rs-AlN with 8.33 cation% B and 8.33 cation% Y (zero stress, one Al40B4Y4N48 special quasirandom structure (SQS)) was studied in DFT (PBEsol) (remark: not checked against measurements), where its cell length a equals 4.155 Å. Within DFT-LDA, sphalerite-type ZnO with Li and Sc occupying 16.7% and 16.7% of the cation sublattice, respectively (zero stress, one Zn32Li8Sc8O48 special quasirandom structure (SQS)) (remark: not checked against measurements) is found to have a cell length a of 4.504 Å. Within r2SCAN+rVV10, rutile TiO2–ZrO2 with (100) superlattice ordering (alternating slabs of 7 and 1 cation planes, no applied stress, P2, directions indexed on the ideal rutile cell) (remark: not checked against measurements; the rutile cell can't hold a distortion that may lower it) is found to have an a-axis length of 4.620 Å, a cell length b of 4.609 Å, a c of 2.995 Å, a cell volume per formula unit of 31.89 Å^3 and a maximum deviation of the cell angles from 90° of 0.1 degrees. Within HSE06 hybrid DFT, HfO2 (polar orthorhombic, No. 29) doped with Si and Ti on 6.25% and 6.25% of the cation sites respectively (zero stress, one Hf28Si2Ti2O64 special quasirandom structure (SQS)) (remark: not checked against measurements; the polar phase is strongly distorted) is found to have a cell length a of 5.366 Å, a b-axis length of 4.960 Å and a lattice parameter c of 5.055 Å. HfO2 (polar orthorhombic, No. 29) doped with Al and W on 6.25% and 3.12% of the cation sites respectively (zero stress, one Hf29Al2WO64 special quasirandom structure (SQS)) was studied in HSE06 hybrid DFT (remark: not checked against measurements), where its cell length a equals 5.288 Å, its b-axis length equals 5.000 Å and its lattice parameter c equals 5.048 Å. zincblende ZnS with 50% Mg cation substitution (zero stress, one Zn24Mg24S48 special quasirandom structure (SQS)) was studied in DFT-LDA (remark: not checked against measurements), where its cell length a equals 5.445 Å. held-flat layered hexagonal Al0.75Sc0.25N with 6.25% O substituting on the anion sublattice and 2.08% charge-compensating vacancies on the cation sublattice (epitaxial constraint: wurtzite-phase (0001), biaxial strain 0%, single quasirandom configuration, Al35Sc12N45O3) was studied in DFT-LDA (remark: not checked against measurements), where its cell length a equals 3.203 Å and its lattice parameter c equals 4.394 Å. Within r2SCAN+rVV10, layered hexagonal (held flat) GaN with Zn on 8.33% of the cation sites and Hf on 8.33% of the cation sites (clamped to the wurtzite phase's (0001) plane at 0% biaxial strain, one quasi-random Ga40Zn4Hf4N48 cell) (remark: not checked against measurements) is found to have a cell length a of 3.220 Å and a lattice parameter c of 5.006 Å.